| formula | symmetry | system | functional | remark | effective mass of electrons [mₑ] |
|---|---|---|---|---|---|
| Ta3VO10 | Amm2 | - | PBEsol | doubtful | 1.36 |
| rhombohedral NaSbTe$_{2}$ | #166 | [0001] axis strained by +3.6%, remaining dimensions unchanged | PBE+D3(BJ) | - | 0.13 |
| CeOTe | F-43m | - | r²SCAN+D3(BJ) | doubtful | 4.35 |
| trigonal Zr$_{2}$Si$_{3}$C$_{5}$ | #156 | - | r2SCAN | doubtful | 1.75 |